TASK gives an O monovacancy near the interface of Al₂O₃-capped, Ga-terminated GaAs(001) (0.1 Å into the amorphous Al2O3 from interface 2, the lower cation-terminated (001) face of GaAs against Al2O3, at a site bonded to 1 Al + 2 Ga) (remark: one site in one model; the same calculation in HSE06 missed its lab check) a 0/-1 CTL relative to the GaAs VBM of 1.43 eV.